Computed values

- ordered In₀.₂₅Al₀.₇₅As₀.₂₅Sb₀.₇₅ (Cm, monoclinic): PET-OMat-S (machine-learned potential) (remark: without LO-TO splitting) highest optical phonon frequency at Γ 332 cm⁻¹
- In₂PtPd (Fm-3m, cubic): MACE-MPA-0 (machine-learned potential) (remark: without LO-TO splitting) highest optical phonon frequency at Γ 137 cm⁻¹
- Hg₄Zn₂Se₅Te (P3m1, trigonal): PBEsol (remark: without LO-TO splitting) highest optical phonon frequency at Γ 215 cm⁻¹
- ordered Hf₀.₅Zr₀.₅O₂ (P2/c, monoclinic): r²SCAN (remark: without LO-TO splitting) highest optical phonon frequency at Γ 798 cm⁻¹
- SiS (Cmc2₁, orthorhombic), +3% (010) biaxial strain: r2SCAN+D3(BJ) (remark: without LO-TO splitting) highest optical phonon frequency at Γ 573 cm⁻¹
- Zn₂Cd₄Se₂Te₃S (P1, triclinic), +1% (100) biaxial strain: Stillinger-Weber (force field) (remark: without LO-TO splitting) highest optical phonon frequency at Γ 391 cm⁻¹
- InTa₈ (I4/mmm, tetragonal), at the lattice parameters of Ta₈Al: PET-OMat-S (machine-learned potential) (remark: without LO-TO splitting) highest optical phonon frequency at Γ 178 cm⁻¹
- ordered In₀.₆₂₅Ga₀.₃₇₅Sb (R3m, rhombohedral): PET-OMAD-S (machine-learned potential) (remark: without LO-TO splitting) highest optical phonon frequency at Γ 206 cm⁻¹
- CoMoTiHf (P4mm, tetragonal): r²SCAN (remark: without LO-TO splitting) highest optical phonon frequency at Γ 280 cm⁻¹
- InPtSi (F-43m, cubic): PET-MAD-S 1.6 (machine-learned potential) (remark: without LO-TO splitting) highest optical phonon frequency at Γ 195 cm⁻¹
- HfZr3Zn2 (P4mm), on the lattice of HfZr3Cu2: PBEsol (remark: without LO-TO splitting) highest optical phonon frequency at Γ 205 cm⁻¹
- NbAu (P4/nmm): PBEsol (remark: without LO-TO splitting) highest optical phonon frequency at Γ 237 cm⁻¹
- AlFe₄VSi₂ (R-3m, rhombohedral), (10-10) in-plane biaxial strain of -2.25%, no out-of-plane cell relaxation: r²SCAN (remark: without LO-TO splitting) highest optical phonon frequency at Γ 434 cm⁻¹
- Fe3Al (Fm-3m): r²SCAN (remark: without LO-TO splitting) highest optical phonon frequency at Γ 355 cm⁻¹
- AlWS₄ (Cmmm, orthorhombic): HSE06 (remark: without LO-TO splitting) highest optical phonon frequency at Γ 449 cm⁻¹
- TiCu₂Ag₂Se₄ (I-42m, tetragonal): r²SCAN (remark: without LO-TO splitting) highest optical phonon frequency at Γ 326 cm⁻¹
- Cu2TiF6 (P-31m): HSE06 (remark: without LO-TO splitting) highest optical phonon frequency at Γ 578 cm⁻¹
- Zr2CoRh (P4/mmm): GAM (remark: without LO-TO splitting) highest optical phonon frequency at Γ 233 cm⁻¹
- Hg3ZnSTe3 (R3m): PET-OMAD-S (machine-learned potential) (remark: without LO-TO splitting) highest optical phonon frequency at Γ 270 cm⁻¹
- Al₂Co₃Ge₂ (Immm, orthorhombic): CHGNet 0.3.0 (machine-learned potential) (remark: without LO-TO splitting) highest optical phonon frequency at Γ 279 cm⁻¹
- Zr3Ti6CN2 (C2/m), +1.6% biaxial strain in the (001) plane: PET-MAD-S 1.6 (machine-learned potential) (remark: without LO-TO splitting) highest optical phonon frequency at Γ 619 cm⁻¹
- SnZnAg₂S₄ (I-42m, tetragonal): PET-OMAD-S+D3(BJ) (machine-learned potential) (remark: without LO-TO splitting) highest optical phonon frequency at Γ 344 cm⁻¹
- PbCoRuO₆ (P312, trigonal), at p = 4 GPa: r²SCAN (remark: without LO-TO splitting) highest optical phonon frequency at Γ 672 cm⁻¹
- Nb2Ti2CN2 (Imm2): PET-MAD-S 1.6 (machine-learned potential) (remark: without LO-TO splitting) highest optical phonon frequency at Γ 668 cm⁻¹
- ordered Mg₀.₂Cd₀.₈S (R3m, rhombohedral): vdW-DF2 (remark: without LO-TO splitting) highest optical phonon frequency at Γ 349 cm⁻¹
- ordered InTa₀.₅Nb₀.₅O₄ (P2, monoclinic), +1.5% (010) biaxial strain: PBEsol (remark: without LO-TO splitting) highest optical phonon frequency at Γ 783 cm⁻¹
- CsNO₃ (Pmmn, orthorhombic), +1% (100) biaxial strain: SOGGA (remark: without LO-TO splitting) highest optical phonon frequency at Γ 1424 cm⁻¹
- InAl5N6 (R3): PET-OMAD-S (machine-learned potential) (remark: without LO-TO splitting) highest optical phonon frequency at Γ 734 cm⁻¹
- Al₂Ru (I4/mmm, tetragonal), under uniaxial strain of -2.25% in the [110] direction: PBEsol (remark: without LO-TO splitting) highest optical phonon frequency at Γ 450 cm⁻¹
- HgCd₂Se₃ (P-4m2, tetragonal): r²SCAN (remark: without LO-TO splitting) highest optical phonon frequency at Γ 192 cm⁻¹
- ordered In₁.₅Al₀.₅S₃ (Cm, monoclinic), +3.6% [100]/[010] shear strain: rVV10 (remark: without LO-TO splitting) highest optical phonon frequency at Γ 507 cm⁻¹
- Au₂InAsS₄ (P1, triclinic), at p = 4 GPa: PBEsol (remark: without LO-TO splitting) highest optical phonon frequency at Γ 366 cm⁻¹